{"compound": "amorphous SiO2 film surface with an areal OH density of 4.1/nm²", "system": "reaction [C7H5O2]* + HfCl4 → Cl* + [C7H5O2]HfCl3 at a full inhibitor layer of benzoic acid (bound by PhCOOH + OH* → C7H5O2* + H2O; 3.4 per nm²), 1.45 nm² cell", "method": "optB88-vdW//r2SCAN+rVV10", "remark": "not checked against measurements; one patch of a glass that a learned potential made; the slab has a lower form", "reaction energy from the separated reactants to the adsorbed products [eV]": -0.55, "E(separated products) − E(separated reactants) [eV]": 0.56}
{"compound": "bare (100) face of TiN", "system": "reaction [C4H10N]* + MoO2Cl2 → Cl* + [C4H10N]MoO2Cl* at a full inhibitor layer of butylamine (bound by BuNH2 → C4H10N* + ½ H2; 5.6 per nm²), less one molecule per cell,, 1.78 nm² cell", "method": "optB88-vdW//r2SCAN+rVV10", "remark": "not checked against measurements; in the adsorbed product the ligand only bridges to the surface", "reaction energy from the separated reactants to the adsorbed products [eV]": -4.34}
{"compound": "amorphous HfO2 film surface with an areal OH density of 6.7/nm²", "system": "reaction O-H* + Hf(NMe2)4 → O-Hf(NMe2)3* + HNMe2 (Hf(NMe2)4 = tetrakis(dimethylamido)hafnium) at a full inhibitor layer of p-toluidine (bound by toluidine + OH* → C7H8N* + H2O; 4.2 per nm²), less one molecule per cell,, 1.19 nm² cell", "method": "r2SCAN+rVV10", "remark": "not checked against measurements; one patch of a glass that a learned potential made", "E(separated products) − E(separated reactants) [eV]": -0.01}
{"compound": "W(110) (clean surface)", "system": "reaction WF6 → WF5* + F* at a full inhibitor layer of acetic acid (bound by AcOH → C2H3O2* + ½ H2; 7.4 per nm²), 1.48 nm² cell", "method": "optB88-vdW//r2SCAN+rVV10", "remark": "not checked against measurements; the inhibitors move aside, over an unknown barrier", "reaction energy from the separated reactants to the adsorbed products [eV]": 0.09}
{"compound": "Ru(0001) (clean surface)", "system": "reaction Ru(tmm)(CO)3 → Ru(tmm)(CO)2* + CO* (Ru(tmm)(CO)3 = tricarbonyl(trimethylenemethane)ruthenium) at a full inhibitor layer of 1-octanethiol (bound by OctSH → C8H17S* + ½ H2; 5.7 per nm²), 1.57 nm² cell", "method": "r2SCAN+rVV10", "remark": "not checked against measurements; the inhibitors move aside, over an unknown barrier", "reaction energy from the separated reactants to the adsorbed products [eV]": 1.71}
{"compound": "bare Cu(111)", "system": "reaction [C7H8N]* + HfCl4 → Cl* + [C7H8N]HfCl3 at a full inhibitor layer of p-toluidine (bound by toluidine → C7H8N* + ½ H2; 4.0 per nm²), less one molecule per cell,, 1.48 nm² cell", "method": "optB88-vdW//r2SCAN+rVV10", "remark": "not checked against measurements", "E(separated products) − E(separated reactants) [eV]": 0.37}
{"compound": "β-Si3N4(0001) with 6.0 Si-H and 6.0 NH per nm²", "system": "reaction N-H* + RuCp2 → N-Ru(C5H5)* + CpH (RuCp2 = bis(cyclopentadienyl)ruthenium), 1.50 nm² cell", "method": "ωB97M-V//r2SCAN+rVV10", "remark": "not checked against measurements; other bonds change too", "E(separated products) − E(separated reactants) [eV]": 1.87}